Computed values

shorted capacitor of tetragonal (P4mm) PbTiO3 (001) on SrO-ended SrRuO3(001) and under Au(001), 17 cation layers ending in TiO2, cubic perovskite SrRuO3 and fcc Au coherently strained to the film, ideal abrupt interfaces, single-domain, P ↓, layers numbered downward from the top by r2SCAN+rVV10 (remark: not checked against measurements; the top electrode is strained by up to 5.7%) -> mean cation Bader charge in cation plane 1 2.26 e, mean cation Bader charge in cation plane 2 1.44 e, mean cation Bader charge in cation plane 3 2.32 e, mean cation Bader charge in cation plane 4 1.43 e, mean cation Bader charge in cation plane 5 2.32 e, mean cation Bader charge in cation plane 6 1.44 e
slab of Pca2_1 Hf0.5Zr0.5O2(001) in contact on both sides with the Si face of short-circuited CoSi2(001) electrodes, 8 cation planes thick, ordered alloy, fluorite-type CoSi2 strained to fit the film, abrupt single-domain model, polarization counted from cubic fluorite, with 1/2 O removed for each outermost cation at its top interface, polarized away from the top interface, planes counted from the interface that the polarization points away from by r2SCAN+rVV10 (remark: not checked against measurements; the electrode is strained by up to 5.1%) -> mean cation Bader charge in cation plane 1 2.43 e, mean cation Bader charge in cation plane 2 2.67 e, mean cation Bader charge in cation plane 3 2.67 e, mean cation Bader charge in cation plane 4 2.67 e, mean cation Bader charge in cation plane 5 2.67 e, mean cation Bader charge in cation plane 6 2.67 e
a shorted capacitor of polar (Pca21) ZrO2 (001) between RhAl(110) electrodes, 8 cation planes thick, CsCl-type RhAl strained to fit the film, abrupt single-domain model, polarization counted from cubic fluorite, polarized from bottom to top, with one O moved from the film's outermost layer into the electrode at the bottom interface, one per 80 Å², neutral cell, planes counted from the interface that the polarization points away from by r2SCAN+rVV10 (remark: not checked against measurements; the moved atom left the layer that it was put in) -> mean cation Bader charge in cation plane 1 2.52 e, mean cation Bader charge in cation plane 2 2.67 e, mean cation Bader charge in cation plane 3 2.68 e, mean cation Bader charge in cation plane 4 2.68 e, mean cation Bader charge in cation plane 5 2.68 e, mean cation Bader charge in cation plane 6 2.68 e
short-circuited RuAl/KNbO3/RuAl (001) heterostructure with Ru-terminated RuAl and with KNbO3 in the tetragonal P4mm phase, 16 cation planes thick, ending in NbO2 below and KO above, CsCl-type RuAl strained to fit the film, abrupt single-domain model, polarized away from the top interface, planes counted from the interface that the polarization points away from by r2SCAN+rVV10 (remark: not checked against measurements; the electrode is strained by up to 5.8%) -> mean cation Bader charge in cation plane 1 0.78 e, mean cation Bader charge in cation plane 2 2.82 e, mean cation Bader charge in cation plane 3 0.83 e, mean cation Bader charge in cation plane 4 2.85 e, mean cation Bader charge in cation plane 5 0.83 e, mean cation Bader charge in cation plane 6 2.86 e
a shorted capacitor of polar (Pca21) ZrO2 (001) between W(110) electrodes, 8 cation planes thick, bcc W strained to fit the film, abrupt single-domain model, polarization counted from cubic fluorite, with 1/2 H added for each outermost cation at its top interface, polarized away from the top interface, planes counted from the interface that the polarization points away from by r2SCAN+rVV10 (remark: not checked against measurements) -> mean cation Bader charge in cation plane 1 2.49 e, mean cation Bader charge in cation plane 2 2.68 e, mean cation Bader charge in cation plane 3 2.68 e, mean cation Bader charge in cation plane 4 2.68 e, mean cation Bader charge in cation plane 5 2.68 e, mean cation Bader charge in cation plane 6 2.68 e